First-principles data

compound & space group & theory & shear modulus [GPa] & Young's modulus [GPa] & lab value \\
\hline
zinc-blende CoO & F-43m & r2SCAN meta-GGA & 37 & 103 & CoO (Fm-3m): Young's modulus = 170 GPa; CoO (rock salt, Fm-3m): shear modulus = 69.5 GPa (single crystal, 295 K, Hill average from single-crystal constants, ultrasonic pulse) \\
Sc2Co3Si5 & C2/c & r2SCAN meta-GGA & 90 & 229 & - \\